Calculated properties

Task: estimate the r2SCAN+rVV10 result for the reaction O-H* + Mo(cht)(CO)3 → O-Mo(CO)3(cht·H)* (Mo(cht)(CO)3 = tricarbonyl(cycloheptatriene)molybdenum) at a full inhibitor layer of butylphosphonic acid (bound by BuPO3H2 + OH* → PC4H10O3* + H2O; 3.4 per nm²), less one molecule per cell, on amorphous SiO2 with 4.1 OH per 100 Å² of surface (1.45 nm² cell) (remark: one patch of a glass that a learned potential made; the slab has a lower form).
Answer: partial charge of the reacting O atom at the transition state from Bader analysis -1.51 e, partial charge of the reacting H atom at the transition state from Bader analysis 0.38 e, partial charge of the reacting Mo atom at the transition state from Bader analysis 1.55 e and partial charge of the reacting C atom at the transition state from Bader analysis -0.25 e

Q: What does r2SCAN+rVV10 give for the reaction O-H* + MoO2Cl2 → O-MoO2Cl* + HCl at a full inhibitor layer of isopropanol (bound by iPrOH + OH* → C3H7O* + H2O; 3.6 per nm²) on amorphous Al2O3 with 7.2 OH per 100 Å² of surface (1.11 nm² cell) (remark: one patch of a glass that a learned potential made; the slab has a lower form)?
A: The partial charge of the reacting O atom at the transition state from Bader analysis is -1.50 e, the partial charge of the reacting H atom at the transition state from Bader analysis is 0.50 e, the partial charge of the reacting Mo atom at the transition state from Bader analysis is 2.57 e and the partial charge of the reacting Cl atom at the transition state from Bader analysis is -0.60 e.